HISS+SOC run on In2Au2Sn [P21/m], (010) surface, 4.7 Å film finished: density of states within about 0.2 eV of the Fermi level = 0.570 states/eV per atom
LDA run on Cu3Pt [No. 194], (0001) slab, film 4.2 angstroms in thickness (remark: doubtful) finished: density of states within about 0.2 eV of the Fermi level = 0.458 states/eV per atom
vdW-DF2 run on Mg3Pd2RuSn3 [No. 189], (10-10) slab, film 13.1 angstroms in thickness finished: density of states within about 0.2 eV of the Fermi level = 0.552 states/eV per atom
WC run on La3Cu [Imm2], (100) surface, 9.0 Å film finished: density of states within about 0.2 eV of the Fermi level = 1.327 states/eV per atom
PBEsol run on Ag3S3Te [No. 11], (001) slab, film 8.1 angstroms in thickness finished: density of states within about 0.2 eV of the Fermi level = 0.298 states/eV per atom
BLYP run on Pt2Ta [No. 71], (001) slab, film 12.7 angstroms in thickness finished: density of states within about 0.2 eV of the Fermi level = 0.847 states/eV per atom
r2SCAN-L run on CaPd2Sn [No. 59], (100) slab, film 11.4 angstroms in thickness finished: density of states within about 0.2 eV of the Fermi level = 0.459 states/eV per atom
PBEsol run on Rh2In3 [P-3m1], (0001) surface, 5.5 Å film finished: density of states within about 0.2 eV of the Fermi level = 0.493 states/eV per atom
LDA run on Rh5V, (010)-oriented slab, ≈11 Å thick, Rh → Ir substitution at the outermost Rh sites finished: density of states within about 0.2 eV of the Fermi level = 0.958 states/eV per atom
mBEEF run on CuGaY2 [No. 225], (110) slab, film 9.9 angstroms in thickness (remark: doubtful) finished: density of states within about 0.2 eV of the Fermi level = 0.686 states/eV per atom
r2SCAN run on Zr2NbAg [P4/mmm], (110) surface, 7.2 Å film finished: density of states within about 0.2 eV of the Fermi level = 1.417 states/eV per atom
r2SCAN run on AgSe5Sn4 [No. 87], (110) slab, film 13.0 angstroms in thickness finished: density of states within about 0.2 eV of the Fermi level = 0.327 states/eV per atom
r2SCAN run on HfPd2Cu [Pmmn], (100) surface, 6.8 Å film finished: density of states within about 0.2 eV of the Fermi level = 0.300 states/eV per atom
r2SCAN run on HfZr2Rh2NiAl3 [Amm2], (010) surface, 18.2 Å film finished: density of states within about 0.2 eV of the Fermi level = 0.620 states/eV per atom
LDA run on Ta2Rh3 [Fdd2], (010) surface, 9.8 Å film finished: density of states within about 0.2 eV of the Fermi level = 0.952 states/eV per atom
r2SCAN+SOC run on AuCu2 [No. 139], (110) slab, film 8.6 angstroms in thickness finished: density of states within about 0.2 eV of the Fermi level = 0.297 states/eV per atom